MgTi2O5 in P21
functional: r2SCAN
stiffness coefficient c11: 287 GPa
stiffness coefficient c12: 91.5 GPa
stiffness coefficient c13: 159 GPa
stiffness coefficient c22: 270 GPa
stiffness coefficient c23: 111 GPa
stiffness coefficient c33: 303 GPa

titanium vanadium oxide (TiV3O8) in No. 9
functional: r²SCAN+U and HSE06
stiffness coefficient c44: 60.4 GPa
stiffness coefficient c55: 74.5 GPa
stiffness coefficient c66: 52.4 GPa
stiffness coefficient c15: 12.4 GPa
stiffness coefficient c25: 7.5 GPa
stiffness coefficient c35: -2.5 GPa

TlZnAsO4 in No. 4
functional: r2SCAN
stiffness coefficient c11: 66.9 GPa
stiffness coefficient c12: 27.8 GPa
stiffness coefficient c13: 36.1 GPa
stiffness coefficient c22: 85.2 GPa
stiffness coefficient c23: 27.9 GPa
stiffness coefficient c33: 50.3 GPa

Ru2AsP3 in No. 6
functional: r2SCAN
stiffness coefficient c44: 95.5 GPa
stiffness coefficient c55: 168 GPa
stiffness coefficient c66: 180 GPa
stiffness coefficient c15: -4.1 GPa
stiffness coefficient c25: -2.0 GPa
stiffness coefficient c35: -7.0 GPa

rubidium lithium molybdate (RbLiMoO4) in No. 9
functional: r2SCAN
stiffness coefficient c11: 42.5 GPa
stiffness coefficient c12: 11.5 GPa
stiffness coefficient c13: 11.9 GPa
stiffness coefficient c22: 38.3 GPa
stiffness coefficient c23: 21.7 GPa
stiffness coefficient c33: 45.2 GPa

sodium zinc sulfide (Na6ZnS4) in No. 186
functional: r2SCAN
stiffness coefficient c11: 59.4 GPa
stiffness coefficient c12: 29.6 GPa
stiffness coefficient c13: 20.3 GPa
stiffness coefficient c33: 53.0 GPa
stiffness coefficient c44: 16.2 GPa

scandium zirconium molybdenum oxide (ScZrMoO6) in No. 102
functional: r²SCAN+U and HSE06
stiffness coefficient c11: 270 GPa
stiffness coefficient c12: 184 GPa
stiffness coefficient c13: 155 GPa
stiffness coefficient c33: 388 GPa
stiffness coefficient c44: 95.8 GPa
stiffness coefficient c66: 193 GPa

yttrium indium tungsten oxide (YInWO6) in No. 102
functional: r2SCAN
stiffness coefficient c11: 228 GPa
stiffness coefficient c12: 164 GPa
stiffness coefficient c13: 128 GPa
stiffness coefficient c33: 382 GPa
stiffness coefficient c44: 62.3 GPa
stiffness coefficient c66: 160 GPa

iodyl fluoride (IO2F) in No. 19
functional: r²SCAN+rVV10 and r²SCAN
stiffness coefficient c11: 38.7 GPa
stiffness coefficient c12: 26.3 GPa
stiffness coefficient c13: 10.6 GPa
stiffness coefficient c22: 59.9 GPa
stiffness coefficient c23: 15.7 GPa
stiffness coefficient c33: 59.0 GPa

Cu2HgSiTeS3 in No. 8
functional: r2SCAN
stiffness coefficient c44: 35.2 GPa
stiffness coefficient c55: 35.5 GPa
stiffness coefficient c66: 17.9 GPa
stiffness coefficient c15: -1.1 GPa
stiffness coefficient c25: -2.2 GPa
stiffness coefficient c35: 0.5 GPa

dysprosium silver telluride (DyAgTe2) in No. 113
functional: r²SCAN+rVV10 and r²SCAN
stiffness coefficient c11: 71.1 GPa
stiffness coefficient c12: 34.3 GPa
stiffness coefficient c13: 39.5 GPa
stiffness coefficient c33: 65.8 GPa
stiffness coefficient c44: 28.2 GPa
stiffness coefficient c66: 39.7 GPa

MgBeO2 in Pna21
functional: r2SCAN
stiffness coefficient c44: 103 GPa
stiffness coefficient c55: 79.8 GPa
stiffness coefficient c66: 90.3 GPa

GaPO2S2 in No. 5
functional: r2SCAN
stiffness coefficient c11: 49.8 GPa
stiffness coefficient c12: 33.9 GPa
stiffness coefficient c13: 7.7 GPa
stiffness coefficient c22: 66.1 GPa
stiffness coefficient c23: 20.6 GPa
stiffness coefficient c33: 59.6 GPa

Mg2Sn2As3P in No. 5
functional: r²SCAN+rVV10 and r²SCAN
stiffness coefficient c46: 1.3 GPa

ScNb3(PO4)6 in No. 146
functional: r2SCAN
stiffness coefficient c15: 0.4 GPa

strontium phosphide (Sr3P4) in No. 43
functional: r²SCAN+rVV10 and r²SCAN
stiffness coefficient c44: 31.9 GPa
stiffness coefficient c55: 28.0 GPa
stiffness coefficient c66: 33.2 GPa